Computed values

Q: What does PBEsol give for NbRhCo2Ni2 in Imm2?
A: The total magnetic moment per atom is 0.5 μB/atom.

Task: estimate the BEEF-vdW result for MnFe2Pt in R-3m (keeping the MnFe2Ni lattice).
Answer: total magnetic moment per atom 2.1 μB/atom

Task: estimate the PBEsol result for Ni2AlSi in Fm-3m (keeping the Ru2AlSi lattice).
Answer: total magnetic moment per atom 0.0 μB/atom

Task: estimate the PBEsol+SOC result for GdIr2Ga2 in I4/mmm (+2% uniaxial strain along [001]).
Answer: total magnetic moment per atom 1.4 μB/atom

Q: What does PBEsol give for Sc2ZrTiAg8 in I4/mmm?
A: The total magnetic moment per atom is 0.1 μB/atom.

Task: estimate the r2SCAN result for PtCo4Pd in P2/m (on the lattice of MnCo4Pd).
Answer: total magnetic moment per atom 1.3 μB/atom

Q: What does PBEsol give for Y2Mn2CoCuGe4 in C222?
A: The total magnetic moment per atom is 0.6 μB/atom.

Q: What does PBEsol+SOC give for LuDyO4 in Cm?
A: The total magnetic moment per atom is 0.8 μB/atom.

Task: estimate the rev-vdW-DF2 result for MgV2S4 in C2/m (keeping the MgV2Se4 lattice).
Answer: total magnetic moment per atom 0.6 μB/atom

Q: What does HSE06 give for Cu2NiCo in P4/mmm?
A: The total magnetic moment per atom is 0.8 μB/atom.

Task: estimate the r2SCAN result for CoCrF6 in R-3 (keeping the CoWF6 lattice).
Answer: total magnetic moment per atom 0.8 μB/atom

Q: What does HSE06 give for CaCuF6 in R-3 ((0001)-plane biaxial strain: +0.8%)?
A: The total magnetic moment per atom is 0.1 μB/atom.